[MACE-MPA-0 (machine-learned potential)] cubic FeCoPt6 (Fm-3m): ΔEf = -0.13 eV atom⁻¹
[v2-sregTM] rhombohedral TiVC (R3m), (11-20) surface, 6.0 Å film: work function = 3.35 eV